B₄P₃As (space group No. 38); LDA; atomic volume 11.8 A^3/atom